[DFT-r2SCAN] Au3LuO6 (P3121, trigonal): bulk modulus K = 102 GPa
[r2SCAN+rVV10] InSe (Pnnm, orthorhombic), (110) face: surface energy per unit area = 0.56 J m⁻²
[r2SCAN+rVV10] AlBiS3 (Pm, monoclinic): ρ = 4.66 g/cm^3, E_hull (compound itself excluded from the hull) = 26 meV per atom, energy of cohesion = 3.93 eV atom⁻¹
[DFT-HSE06] Ba4Ce3HfO12 (R-3c, rhombohedral): ρ = 6.81 g/cm^3, E_hull (compound itself excluded from the hull) = 18 meV per atom
[DFT-r2SCAN] OTi3 (P312, trigonal): bulk modulus K = 166 GPa
[DFT-r2SCAN] L12 Pt3In (Pm-3m), (221) surface: E_vac − E_F = 4.78 eV
[DFT-r2SCAN] ErPt (P63/mmc): bulk modulus K = 115 GPa
[r2SCAN+rVV10] ClCrI (Pmmn, orthorhombic), (021) face: surface energy per unit area = 0.16 J m⁻²
[DFT-r2SCAN] O11V2W2 (R-3m, rhombohedral): electronic dielectric permittivity ε_el (r2SCAN meta-GGA) = 5.74
[DFT-r2SCAN] Ba10K2O20Si4 (P4/m, tetragonal): atomic volume = 16.9 Å3/atom
[DFT-r2SCAN] AlB4N2Ti3 (P63/mmc, hexagonal), (10-14) face: E_vac − E_F = 4.04 eV
[DFT-r2SCAN] Mo6CdB6 (I-4m2): ρ = 8.65 g/cm^3, E_hull (compound itself excluded from the hull) = 37 meV per atom, energy of cohesion = 5.99 eV atom⁻¹, total density of states (TDOS) at E_F = 0.29 per eV per atom
[r2SCAN+rVV10] Pr3CBr5 (C2/m): bulk modulus K = 30 GPa
[DFT-r2SCAN] Ca3DyS4 (Pmmm): atomic volume = 22.2 Å3/atom
[r2SCAN+rVV10] BiLaOS2 (R-3m, rhombohedral), neutral vacancy on the sulfur sublattice: total magnetic moment difference (cell with one vacancy minus perfect cell) = 0.00 Bohr magnetons
[r2SCAN, with a core hole] GaSe (P-6m2), element: Ga: average Ga 2p3/2 core-electron binding energy (CEBE) in the core-hole approach = 1117.2 eV, range of Ga 2p3/2 core-level binding energies across sites = 0.02 eV
[r2SCAN+rVV10] AsBa3Bi (P21/c, monoclinic): atomic volume = 41.5 Å3/atom
[DFT-r2SCAN] CaF6Si (P-1, triclinic): atomic volume = 11.3 Å3/atom
[r2SCAN+rVV10] CsO2Sc (R-3m, rhombohedral): atomic volume = 15.9 Å3/atom
[DFT-r2SCAN] CoRe3 (R-3m, rhombohedral): formation energy from the elements = 0.02 eV atom⁻¹
[r2SCAN+rVV10] CdF11Mg4Na3O (Pm, monoclinic): calculated electronic band gap = 3.45 eV
[r2SCAN+rVV10] La2Rb2S3 (R-3m, rhombohedral), (0001) face: E_vac − E_F = 2.80 eV
[r2SCAN+rVV10] HgIn4Se3 (Pmn21): ρ = 5.78 g/cm^3, E_hull (compound itself excluded from the hull) = 124 meV per atom, energy of cohesion = 2.80 eV atom⁻¹
[DFT-r2SCAN] AsBiO6Si (P312, trigonal), (11-22) face: surface energy per unit area = 0.79 J m⁻²
[DFT-r2SCAN] Sc4As3Se (P-6m2): bulk modulus K = 90 GPa
[DFT-r2SCAN] AgHfSe6Ti2 (P-31m, trigonal), (2-1-11) face: E_vac − E_F = 4.99 eV
[r2SCAN+rVV10] Ba2O7Ra2 (Pmma, orthorhombic): shear modulus of elasticity = 37 GPa, Young modulus = 94 GPa
[r2SCAN+rVV10] As16CrMg4Sn6Zn5 (P-4, tetragonal): bulk modulus K = 59 GPa
[r2SCAN+rVV10] AgInSe2 (R-3m, rhombohedral): formation energy from the elements = -0.48 eV atom⁻¹ [measured: AgInSe2 (I-42d): formation enthalpy -241.8 kJ/mol]
[DFT-r2SCAN] Zr6Pb2C3H4 (R-3m): ρ = 7.79 g/cm^3, energy of cohesion = 5.58 eV atom⁻¹, total density of states (TDOS) at E_F = 0.208 per eV per atom
[DFT-r2SCAN] GeNb2Mo4S12 (Pnnm): formation energy from the elements = -0.99 eV atom⁻¹
[r2SCAN+rVV10] Pt21Bi2As6 (Fm-3m), no spin: formation energy from the elements = -0.02 eV atom⁻¹